With DFT-PBEsol, we obtain for an atomically thin sheet of Br4CoCr3S4 (+2.4% uniaxial strain along a shortest lattice vector, other dimensions held) a mean nearest-neighbour distance of 2.346 Å, a vertical distance between the top and bottom atoms of 5.525 Å, a minimum first-shell distance around Br of 2.402 Å and a longest center-to-vertex distance in the Br coordination polyhedron of 2.488 Å.
Calculations on a sheet of GeSb2S4 with DFT-PBEsol yield a mean nearest-neighbour distance of 2.632 Å, a vertical distance between the top and bottom atoms of 9.817 Å, a lattice parameter a of 3.805 Å and an average S-site bond length (first coordination sphere) of 2.749 Å.
Calculations on an atomically thin sheet of NbRuS4 with DFT-PBE yield a mean nearest-neighbour distance of 2.395 Å, a vertical distance between the top and bottom atoms of 3.169 Å, a lattice parameter a of 3.341 Å, a b-axis lattice constant of 5.476 Å and an average nearest-neighbor distance at the 6-coordinate Ru site of 2.389 Å.
Calculations on Al3N2P in P3m1 (on the lattice of Ga3N2P) with DFT-PBEsol yield a mean nearest-neighbour distance of 1.993 Å and an average Al-site bond length (first coordination sphere) of 2.004 Å.
With DFT-PBEsol, we obtain for CdGa5Li6 in P3m1 (remark: doubtful) a mean nearest-neighbour distance of 2.682 Å.
With DFT-PBEsol, we obtain for As2CaCoNi in I-4m2 (+2% biaxial strain in the (110) plane, other dimensions held) a mean nearest-neighbour distance of 2.495 Å, a minimum first-shell distance around Ni of 2.335 Å and a longest center-to-vertex distance in the Ni coordination polyhedron of 2.335 Å.
With DFT-PBE, we obtain for C2TaZr in P4/mmm (+1.6% biaxial strain in the (001) plane, other dimensions held) a mean nearest-neighbour distance of 2.281 Å, a minimum first-shell distance around Ta of 2.281 Å and a longest center-to-vertex distance in the Ta coordination polyhedron of 2.331 Å.
With DFT-PBE, we obtain for Sc2InN3 in I4/mmm (-1.5% biaxial strain in the (001) plane, other dimensions held) a mean nearest-neighbour distance of 2.226 Å, a minimum first-shell distance around In of 2.254 Å and a longest center-to-vertex distance in the In coordination polyhedron of 2.377 Å.
Calculations on Cu5Mg2 in I4/mmm (+3% biaxial strain in the (001) plane, other dimensions held) with DFT-PBE yield a mean nearest-neighbour distance of 2.655 Å, a minimum first-shell distance around Mg of 2.775 Å and a longest center-to-vertex distance in the Mg coordination polyhedron of 3.311 Å.
Calculations on Si4VZr in P2/c (on the lattice of ZrTiSi4) with DFT-PBEsol yield a mean nearest-neighbour distance of 2.546 Å and an average nearest-neighbor distance at the 10-coordinate V site of 2.710 Å.
With DFT-PBE, we obtain for HfTiSi2 in P21/m (+3% biaxial strain in the (100) plane, other dimensions held) a mean nearest-neighbour distance of 2.590 Å, a minimum first-shell distance around Si of 2.477 Å and a longest center-to-vertex distance in the Si coordination polyhedron of 2.893 Å.
With DFT-PBEsol, we obtain for MgPd2Ti in P4/mmm (on the lattice of TiPd2Zn) a mean nearest-neighbour distance of 2.666 Å and an average nearest-neighbor distance at the 10-coordinate Mg site of 2.716 Å.
Calculations on Co4Hf4Si7 in I4/mmm (+2% uniaxial strain along [001], other dimensions held) with DFT-PBEsol yield a mean nearest-neighbour distance of 2.458 Å, a minimum first-shell distance around Hf of 2.682 Å and a longest center-to-vertex distance in the Hf coordination polyhedron of 3.505 Å.
Calculations on AlIn2N3 in P3m1 (+2% biaxial strain in the (10-10) plane, other dimensions held) with DFT-PBEsol yield a mean nearest-neighbour distance of 2.050 Å, a minimum first-shell distance around N of 1.898 Å and a longest center-to-vertex distance in the N coordination polyhedron of 2.229 Å.
With DFT-PBE, we obtain for Al2LaO6Y in I-42m (-3% biaxial strain in the (001) plane, other dimensions held) a mean nearest-neighbour distance of 1.980 Å, a minimum first-shell distance around O of 1.867 Å and a longest center-to-vertex distance in the O coordination polyhedron of 1.904 Å.
Calculations on C2HfN2Ti3 in Pmm2 (+3% uniaxial strain along [010], other dimensions held) with DFT-PBEsol yield a mean nearest-neighbour distance of 2.153 Å, a minimum first-shell distance around C of 2.121 Å and a longest center-to-vertex distance in the C coordination polyhedron of 2.224 Å.